DFT results

At the r²SCAN level, an O atom (bonded to 2 Ga and 2 Zn; 3.14 Å from the defect) at an O vacancy (charge 0; the missing O was bonded to 1 In and 3 Ga; nearest metals Ga at 1.8 Å, Ga at 2.3 Å, Ga at 2.3 Å, In at 2.4 Å and Ga at 3.6 Å) in InGaZnO4 with an amorphous structure (remark: such values missed their lab check; a learned potential made the glass; it may ionize in a larger cell) shows an oxygen-17 quadrupolar coupling C_Q of -4.25 MHz and an EFG asymmetry parameter η of 0.42.